Simulation summary

SrHg2Si2 [#44]
functional: GGA-PBEsol
density of states within about 0.2 eV of the Fermi energy: 0.306 states/eV per atom

Mg2AgCd [#225], uniaxial [111] strain of +1%
functional: GGA-PBEsol
density of states within about 0.2 eV of the Fermi energy: 0.276 states/eV per atom
Fermi-surface average of vF: 12.60 10⁵ m/s
E_strained − E_unstrained: 0.548 meV/atom
σ (uniaxial, tension positive): 1.133 GPa

antiperovskite Sc3InN, +1% equibiaxial strain in (001), other strain components zero
functional: GGA-PBEsol
density of states within about 0.2 eV of the Fermi energy: 0.475 states/eV per atom
E_strained − E_unstrained: 2.856 meV/atom
direction-averaged in-plane stress σip (positive for tension): 2.734 GPa

InWAs3 [#167]
functional: GGA-PBEsol
density of states within about 0.2 eV of the Fermi energy: 0.496 states/eV per atom

RuCo3Cu2 [#47]
functional: WC
density of states within about 0.2 eV of the Fermi energy: 1.093 states/eV per atom
spin polarization P close to the Fermi level: -44.37 %
largest single-site spin moment (m_max): 1.647 μ_B

WMoN2 [P3m1], -3% biaxial strain in the (10-10) plane
functional: DFT-LDA
remark: doubtful: the average over energy may be far from the value at the Fermi level itself, and can even change the other way
density of states within about 0.2 eV of the Fermi energy: 0.620 states/eV per atom

La2CoP2Se [#187]
functional: GGA-PBEsol
density of states within about 0.2 eV of the Fermi energy: 0.971 states/eV per atom
spin polarization P close to the Fermi level: -94.14 %
largest single-site spin moment (m_max): 2.145 μ_B

ZrTl [P4/nmm]
functional: LDA (VWN)
density of states within about 0.2 eV of the Fermi energy: 1.211 states/eV per atom
Fermi-surface average of vF: 3.030 10⁵ m/s

Na2Al2SiSb [#99]
functional: DFT-LDA
remark: doubtful
density of states within about 0.2 eV of the Fermi energy: 0.298 states/eV per atom

WMoGeSi3 [#99], (001) in-plane biaxial strain of -2%
functional: DFT-LDA
density of states within about 0.2 eV of the Fermi energy: 0.141 states/eV per atom
E_strained − E_unstrained: 17.84 meV/atom
direction-averaged in-plane stress σip (positive for tension): -10.73 GPa

Ti2PtNiSi4 [#6], (010) in-plane biaxial strain of -0.5%
functional: PW91
density of states within about 0.2 eV of the Fermi energy: 0.602 states/eV per atom

ReMoO6 [P4mm], on the lattice of WMoO6
functional: GGA-PBEsol
density of states within about 0.2 eV of the Fermi energy: 0.196 states/eV per atom

MoCoSi4 [#166]
functional: vdW-DF-cx
density of states within about 0.2 eV of the Fermi energy: 0.415 states/eV per atom

MoCrNi2 [#123], (001) in-plane biaxial strain of -2.4%
functional: GGA-PBE
remark: doubtful: the k-mesh, or the interpolation on it, may be too coarse
density of states within about 0.2 eV of the Fermi energy: 1.164 states/eV per atom

AgAl [#187], uniaxial [0001] strain of +2.4%, laterally clamped
functional: DFT-LDA
density of states within about 0.2 eV of the Fermi energy: 0.281 states/eV per atom
Fermi-surface average of vF: 9.667 10⁵ m/s

fcc Pt
functional: LAK
density of states within about 0.2 eV of the Fermi energy: 1.830 states/eV per atom
Fermi-surface average of vF: 4.055 10⁵ m/s

ZrTiGe2Si2 [#22], (001) in-plane biaxial strain of -1.5%
functional: GGA-PBEsol
density of states within about 0.2 eV of the Fermi energy: 0.363 states/eV per atom
E_strained − E_unstrained: 6.963 meV/atom
direction-averaged in-plane stress σip (positive for tension): -4.750 GPa

NbSSe [#160], (0001) in-plane biaxial strain of -1.6%
functional: DFT-LDA
density of states within about 0.2 eV of the Fermi energy: 0.855 states/eV per atom
Fermi-surface average of vF: 2.398 10⁵ m/s

WMoSe6 [#99]
functional: r²SCAN
remark: doubtful
density of states within about 0.2 eV of the Fermi energy: 0.277 states/eV per atom

GeSi3C3Sn [#156], uniaxial [1-100] strain of +1%
functional: r²SCAN
density of states within about 0.2 eV of the Fermi energy: 0.139 states/eV per atom

tetragonal BaFe2As2 [#139]
functional: GGA-PBE
remark: doubtful
density of states within about 0.2 eV of the Fermi energy: 0.652 states/eV per atom

TiSSe [P63mc], on the lattice of MoSSe
functional: r2SCAN+rVV10
density of states within about 0.2 eV of the Fermi energy: 0.211 states/eV per atom

LaScSb4 [Amm2]
functional: GGA-PBE
remark: doubtful
density of states within about 0.2 eV of the Fermi energy: 0.553 states/eV per atom

TiCoNiSi3 [R3m], +2% biaxial strain in the (0001) plane, other dimensions held
functional: GGA-PBE
density of states within about 0.2 eV of the Fermi energy: 0.469 states/eV per atom
E_strained − E_unstrained: 10.97 meV/atom
direction-averaged in-plane stress σip (positive for tension): 6.388 GPa

Cu2CdSnO4 [P-3m1], -0.8% biaxial strain in the (11-20) plane
functional: r²SCAN
remark: doubtful: the average over energy may be far from the value at the Fermi level itself, and can even change the other way
density of states within about 0.2 eV of the Fermi energy: 0.541 states/eV per atom

Ti3Co3GeSi2 [#189], (0001) in-plane biaxial strain of +1.6%
functional: PW91
density of states within about 0.2 eV of the Fermi energy: 0.870 states/eV per atom

HfSnSe4, 2D slab
functional: PW91
density of states within about 0.2 eV of the Fermi energy: 0.191 states/eV per atom

CoNi4Cu5 [#187], (0001) in-plane biaxial strain of -0.75%
functional: GGA-PBE
remark: doubtful
density of states within about 0.2 eV of the Fermi energy: 1.120 states/eV per atom
E_strained − E_unstrained: 1.584 meV/atom
direction-averaged in-plane stress σip (positive for tension): -2.888 GPa

AlCu [#187], uniaxial [1-100] strain of -1%
functional: GGA-PBEsol
density of states within about 0.2 eV of the Fermi energy: 0.242 states/eV per atom
Fermi-surface average of vF: 8.226 10⁵ m/s
E_strained − E_unstrained: 0.149 meV/atom
σ (uniaxial, tension positive): -0.799 GPa

CuSnO2 [#99], uniaxial [100] strain of -3%
functional: LDA+SOC
density of states within about 0.2 eV of the Fermi energy: 0.422 states/eV per atom
Fermi-surface average of vF: 3.414 10⁵ m/s

Ru2Ni [C2/m], -1.5% biaxial strain in the (001) plane, other dimensions held
functional: GGA-PBEsol
density of states within about 0.2 eV of the Fermi energy: 1.139 states/eV per atom
E_strained − E_unstrained: 13.08 meV/atom
direction-averaged in-plane stress σip (positive for tension): -11.36 GPa

Si2CGe [#115]
functional: WC
density of states within about 0.2 eV of the Fermi energy: 0.204 states/eV per atom